DFT results

r2SCAN meta-GGA predicts that LuNi4P2(0 0 1) surface (space group P42/mnm, no. 136) (7.1 Å thick film) has a work function of 4.44 eV.

DFT-LDA gives the (11-20) surface of HfZrC2 (space group P-6m2) (10.0 Å film) a work function of 3.75 eV.

GGA-PBEsol predicts that C2NbSi(11-20) surface (space group R3m, no. 160) (4.8 Å thick film) has a work function of 4.33 eV.

GGA-PBEsol predicts that NbW2(1 0 0) surface (space group Fmmm, no. 69) (8.0 Å thick film) has a work function of 3.67 eV.

r2SCAN meta-GGA predicts that AgAl3(0 1 0) surface (space group R-3m, no. 166) (5.8 Å thick film) has a work function of 4.25 eV.

r2SCAN+rVV10 predicts that O4TaTi(0 1 0) surface (space group Cmmm, no. 65) (13.5 Å thick film) has a work function of 4.32 eV.

GGA-PBE gives CoRh(0 1 0) surface (space group Amm2, no. 38) (7.4 Å thick film) a work function of 4.84 eV.

GGA-PBEsol gives ordered NbAs0.5P0.5(1 0 0) surface (space group Imm2, no. 44) (5.0 Å thick film) a work function of 4.62 eV.

r2SCAN meta-GGA predicts that a thin film exposing the (110) face of Mo (thickness ≈ 9 Å, Fe substituted for the outermost Mo) has a work function of 4.27 eV.

GGA-PBE predicts that a thin film exposing the (100) face of AgIn (thickness ≈ 12 Å, indexed as {101} in the underlying tetragonal cell, Sn substituted for the outermost In) has a work function of 4.19 eV.

GGA-PBEsol predicts that the (110) surface of TiVSi4 (space group F222) (6.0 Å film) has a work function of 4.26 eV.

GGA-PBE predicts that CN2Ta3(0 1 0) surface (space group Amm2, no. 38) (13.5 Å thick film) has a work function of 4.68 eV.

GGA-PBEsol gives CNNb2(1 0 0) surface (space group Imm2, no. 44) (7.6 Å thick film) a work function of 4.11 eV.

r2SCAN+D3(BJ)-ATM gives a freestanding sheet of NbS3Se3W2 (space group Cm, no. 8) (2L) (remark: doubtful) a work function of 5.68 eV.

GGA-PBE gives a thin film exposing the (10-10) face of Hg2Na (thickness ≈ 14 Å, In substituted for the outermost Hg) a work function of 3.83 eV.

r2SCAN meta-GGA predicts that the (001) surface of PtPd2 (space group I4/mmm) (5.9 Å film) has a work function of 5.06 eV.